Simulation summary

crystal & space group & case & theory & remark & result \\
\hline
CoSi & P2₁3 & freestanding 1.24-nm-thick (110)-oriented thin film, 24 atomic layers, both faces Si-terminated and cut 0.58 Å above the next Co/Si layer & PBEsol on rescaled r2SCAN geometries & functionals differ widely on its moments & highest atom-resolved magnetic moment 0.26 μB; lowest site magnetic moment (largest moment taken as positive) 0.00 μB; net total of the atom-resolved magnetic moments (32-atom cell) 1.34 μB \\
AlNi & Pm3̄m & isolated [100] nanowire with a diameter of 0.56 nm, made, 6 atoms per repeat, as Al3Ni3 & DFT (r2SCAN) & magnetic here, unlike the bulk, perhaps spuriously; functionals differ widely on its moments; its moments gain little, and may vanish with more k-points & highest atom-resolved magnetic moment 0.40 μB; lowest site magnetic moment (largest moment taken as positive) 0.00 μB; net total of the atom-resolved magnetic moments (6-atom cell) 0.90 μB \\
W & Im3̄m & isolated [100] nanowire with a diameter of 0.44 nm, made, 3 atoms per repeat & PBEsol on rescaled r2SCAN geometries & - & highest atom-resolved magnetic moment 0.14 μB; lowest site magnetic moment (largest moment taken as positive) -0.02 μB; net total of the atom-resolved magnetic moments (3-atom cell) 0.26 μB \\
AlCo & Pm3̄m & isolated [100] nanowire with a diameter of 0.55 nm, made, 6 atoms per repeat, as Al3Co3 & RPBE on rescaled PBEsol geometries & its moments gain little, and may vanish with more k-points & highest atom-resolved magnetic moment 0.77 μB; lowest site magnetic moment (largest moment taken as positive) -0.02 μB; net total of the atom-resolved magnetic moments (6-atom cell) 1.29 μB \\
NiSi₂ & Fm3̄m & isolated [100] nanowire with a diameter of 0.86 nm, made, 24 atoms per repeat, as Ni8Si16 & DFT (r2SCAN) & magnetic here, unlike the bulk, perhaps spuriously; another spin state competes & highest atom-resolved magnetic moment 0.03 μB; lowest site magnetic moment (largest moment taken as positive) 0.00 μB; net total of the atom-resolved magnetic moments (24-atom cell) 0.22 μB \\
Ir & Fm-3m & free-standing 1.09 nm thick (110) film, 8 atomic layers, with 9.5 Cl atoms/nm² adsorbed in an ordered layer on the top face & RPBE on rescaled r2SCAN geometries & functionals differ widely on its moments & highest atom-resolved magnetic moment 0.00 μB \\
Ru & P6₃/mmc & freestanding 1.17-nm-thick (101̄0)-oriented thin film, 10 atomic layers, both faces Ru-terminated and cut 0.78 Å above the next layer & DFT (r2SCAN) & magnetic here, unlike the bulk, perhaps spuriously; functionals differ widely on its moments & highest atom-resolved magnetic moment 0.48 μB; lowest site magnetic moment (largest moment taken as positive) -0.02 μB; net total of the atom-resolved magnetic moments (10-atom cell) 1.08 μB \\
Rh & Fm3̄m & freestanding 0.4-nm-thick (110)-oriented thin film, 3 atomic layers & PBEsol on rescaled r2SCAN geometries & functionals differ widely on its moments & highest atom-resolved magnetic moment 0.09 μB; lowest site magnetic moment (largest moment taken as positive) 0.07 μB; net total of the atom-resolved magnetic moments (3-atom cell) 0.23 μB \\